Simulation summary

Within PBEsol on HSE06 geometries, a vanadium-for-Ti substitution in anatase titania (charge +2, spin 1/2, about C1 symmetry, nucleus: Ti with 6 O at 1.84 to 2.07 Å, 2.07 Å from the atom with the most spin) (remark: not checked against measurements; a lower, rearranged state exists) is found to have an e²qQ/h of ⁴⁷Ti of 19.2 MHz.